crystal  space group  system  method  remark  result
YAlF₆  Fm3̄m, no. 225  Zr dopant on an Y site  r2SCAN with HSE06 band edges  -  ε(+/0) − E_v 7.25 eV; E_c − ε(+/0) 2.31 eV; ε(0/−) − E_v 9.25 eV; E_c − ε(0/−) 0.31 eV
beta-tricalcium dinitride  -  C dopant on a N site  HSE06  -  ε(0/−) − E_v 1.45 eV; E_c − ε(0/−) 0.26 eV
A-type yttrium(III) oxide  P3̄m1, no. 164  vanadium dopant on an Y site  HSE06  -  ε(−/3−) − E_v 5.20 eV; E_c − ε(−/3−) 0.55 eV
BaLa2ZnS5  I4/mcm  S vacancy, site 4c at 0 0 0  DD-RSH-CAM  further charges may be stable  ε(2+/+) − E_v 2.34 eV; E_c − ε(2+/+) 0.28 eV
CuBO₂  I4̄2d, no. 122  N dopant on an O site  HSE06  -  ε(0/−) − E_v 1.29 eV; E_c − ε(0/−) 1.61 eV
Cd3ZnSe4  P-43m  Dy on Cd's site  r2SCAN+rVV10 with HSE06 band edges  4f levels left out  ε(+/0) − E_v 1.68 eV; E_c − ε(+/0) 0.02 eV
CdZn3S4  P-43m  Cr on Zn's site  HSE06  -  ε(+/0) − E_v 0.84 eV; E_c − ε(+/0) 2.10 eV; ε(0/−) − E_v 2.72 eV; E_c − ε(0/−) 0.22 eV
Ag₃NbS₄  P4̄3m, no. 215  F dopant on a S site  HSE06  -  ε(+/0) − E_v 1.39 eV; E_c − ε(+/0) 1.16 eV; ε(0/−) − E_v 2.15 eV; E_c − ε(0/−) 0.41 eV